Computed values

cubic double perovskite Ba₂YMoO₆
functional: DFT (r2SCAN)
heat of formation: -3.08 eV per atom